Computed values

Ruddlesden-Popper Ba2ZrO4 [I4/mmm]
functional: r2SCAN+rVV10
calculated band-gap energy: 3.6 eV

TiSn6O8 [P21/c]
functional: DFT (r2SCAN)
compression modulus: 31 GPa

BaLaNb2O3N3 [R3]
functional: hybrid DFT (HSE06)
calculated band-gap energy: 2.0 eV

Li3LuAt6 [C2]
functional: HSE06 with independent particles
Abbe value based on the HSE06 electronic structure: 16.1
electronic contribution to the relative permittivity from HSE06 bands at the independent-particle level: 4.78
α at 193 nm based on the HSE06 electronic structure: 105.41 per μm

SrBi2O4 [Pbam]
functional: r2SCAN+rVV10
magnetization M: 0.0 μ_B/atom

WSi2O6 [C2/c]
functional: r2SCAN+U
Λ50 (r2SCAN+U phonon BTE, 300 K): 17.2 nm
4-phonon to total scattering rate ratio τ_4ph⁻¹/τ_tot⁻¹ for heat-carrying modes (phonon BTE, r2SCAN+U, 300 K): 14.0 %

Ti2Po3O10 [P-1]
functional: hybrid DFT (HSE06)
volume: 13 Å3/atom

Ho3MgBi5 [P63/mcm]
functional: DFT (r2SCAN)
width of the spectral range with hyperbolic behavior: 0.00 eV
chroma: 2
perceptual lightness L*: 78
CIELAB a*: 2
CIE b*: 2
lowest plasma energy ħω_p over all polarisations: 2.45 eV

Be3Al2Th3O12 [Ia-3d]
functional: DFT (r2SCAN)
theoretical density: 7.43 g/cm³
formation energy with respect to competing phases: 177 meV per atom
atomization energy per atom: 6.96 eV atom⁻¹

Hf2Pt2InSb [I-42d]
functional: r2SCAN+rVV10
theoretical density: 12.90 g/cm³
formation energy with respect to competing phases: -114 meV per atom
atomization energy per atom: 6.20 eV atom⁻¹

Hg2Si3S8 [P-4]
functional: r2SCAN+rVV10
formation energy from the elements: -0.6 eV atom⁻¹

Hf3RuOs2 [Cmmm]
functional: DFT (r2SCAN)
magnetization M: 0.0 μ_B/atom

Se11S [C2]
functional: r2SCAN+rVV10
volume: 27 Å3/atom

RbO2 [Immm]
functional: HSE06+D3
calculated minimum vertical gap between the valence and conduction bands: 2.67 eV
theoretical density: 3.36 g/cm³
experimental value: RbO2 (I4/mmm): density 3.06 g/cm³

TaIr2B2 [Cc]
functional: the RPA on the rivals' mixture (on r2SCAN's orbitals)
RPA energy relative to competing phases: 51 meV per atom

Cu4Zn3Al [Im-3m]
functional: DFT (r2SCAN)
magnetization M: 0.0 μ_B/atom